First-principles data

Compound, Symmetry, Method, Result
monoclinic MnGaF5, C2/c, r²SCAN+U, bulk modulus 87 GPa
Sr3Ga2Ge2, Immm, r²SCAN, modulus of elasticity in shear 34.6 GPa; Young modulus 82.7 GPa; Poisson's coefficient ν 0.19; density 4.73 g/cm^3; hydrostatic bulk modulus 45.0 GPa; universal elastic anisotropy index 0.15
orthorhombic Sr2Sb2Se5, Ima2, r²SCAN+rVV10, effective mass of electrons 0.17 mₑ
monoclinic Cu2NiTe3, P2_1/m, r²SCAN+rVV10, optical reflectivity R at 450 nm 30 %; optical reflectivity R at 550 nm 47 %; optical reflectivity R at 633 nm 60 %; optical reflectivity R at 650 nm 60 %